1. ZnSiO₃ [Ibam, #72], Sb-for-Si substitution (Sb_Si), substitution level 1/12: optB86b-vdW (remark: doubtful: it includes the strain energy of another functional's geometry) substitution energy 5.36 eV
2. PdAu, (100) film, about 9 Å thick ({0001} on the underlying hexagonal axes): TM DOS near EF (about ±0.2 eV) 0.800 states/eV per atom